{"compound": "Rb5LaO4", "space_group": "Pmmn, No. 59", "method": "r2SCAN", "electronic contribution to the dielectric constant from r2SCAN": 2.92}
{"compound": "LuYB2O6", "space_group": "P-1, No. 2", "method": "r2SCAN", "electronic contribution to the dielectric constant from r2SCAN": 3.37}
{"compound": "PbHgP2Se6", "space_group": "P-1, No. 2", "method": "r2SCAN", "electronic contribution to the dielectric constant from r2SCAN": 7.71}
{"compound": "Cs2Nb2OSe5", "space_group": "P21", "method": "r2SCAN", "electronic contribution to the dielectric constant from r2SCAN": 5.55}